Calculations on the gas-phase dissociative ionization e⁻ + SiF4(NHMe2) → SiF3(NHMe2) + F⁺ + 2 e⁻ with CCSD(T)//ωB97X-D3(BJ) (remark: not checked against measurements) yield a thermodynamic energy threshold E_thr at 0 K of 24.23 eV.